Simulation summary

A Bi dopant on a Sn site in Zr6AuSn (Pm-3, no. 200) (1 in 4) was studied in SevenNet-l3i5 (machine-learned potential), where its ΔE_sub equals 0.7 eV.
The neutral O vacancy (site 2 of 4) in SrNb7O9 (P4/mmm, no. 123) (34-atom cell) was studied in DFT (PBEsol), where its density of states within about 0.4 eV of the Fermi energy equals 0.325 states/eV per atom.
An ultrathin sheet of SrThBr6 (Pmma, no. 51) (2 layers) was studied in r2SCAN+D3(BJ), where its ⟨dNN⟩ equals 3.043 Å, its z_max − z_min of the atomic positions equals 21.53 Å and its mean interlayer distance equals 11.91 Å.
Within r2SCAN meta-GGA, the (001) surface of BiGaO3 (Pcca) (19.8 Å film) is found to have a valence band maximum below the vacuum level of 4.9 eV.
Within PBE0@PBE, the neutral Sn vacancy (next to 4 Se) in ZrSnSe2S2 (P-4, no. 81) (24-atom cell) is found to have a calculated width of the largest electronic gap close to EF of 2.095 eV and a calculated E_gap (HOMO-LUMO) of 2.095 eV.
Within r2SCAN meta-GGA, a Fe dopant on a Ca site in infinite-layer CaCuO2 (1 in 8) is found to have a unit-cell parameter a of 3.837 Å, a c of 3.171 Å, an average of the 8 shortest interatomic distances from the doping site of 2.337 Å and a relative change in volume per atom of -0.324 %.
The (100) face of Cs4TeHI (I4mm, no. 107) (5.6 Å film) was studied in DFT (PBEsol), where its specific surface energy equals 0.1 J m⁻².
Within r2SCAN meta-GGA, Au3TaSe4 (P-43m, no. 215) is found to have an isotropic Poisson ratio (VRH) of 0.286, a longitudinal wave speed cL in a polycrystal of 2.610 km s⁻¹, an aggregate shear-wave velocity VS of 1.429 km s⁻¹ and a θD from the mean sound velocity of 156.0 K.